Calculated properties

| formula | symmetry | system | functional | density of states within about 0.4 eV of the Fermi level [states/eV per atom] |
|---|---|---|---|---|
| LaGaAl3 | I4mm | V_{Al}^0 center (4-fold site), simulation box of 45 atoms | r2SCAN | 0.444 |
| TiTe | Pnma | - | r2SCAN | 0.686 |